DFT results

B on N's site next to N on B's site in h-BN (space group P63/mmc) (at the measured lattice, charge -1, spin 1/2, about C1 symmetry, nucleus: B with 3 N at 1.38 to 1.45 Å, 2.49 Å from the atom with the most spin) was studied in PBEsol on HSE06 geometries (remark: this charge is never the stable one), where its a_iso(¹¹B) equals 1.82 MHz, its dipolar hyperfine coupling T of ¹¹B (A∥ = a_iso + 2T) equals 2.67 MHz, its e²qQ/h for ¹¹B equals 3.34 MHz and its Voronoi spin population of the atom equals 0.037 electrons.